Compound & Symmetry & System & Method & Cell length a [Å] & c [Å] & Average bond length at the dopant site (15 nearest neighbors) [Å] & ΔV/V (per-atom volumes) [%] \\
\hline
hexagonal Ga1 Pt1 Zr1 & P-62c & yttrium atom occupying a zirconium lattice site, 1 in 12 & r2SCAN & 7.179 & 7.141 & 3.170 & 0.907 \\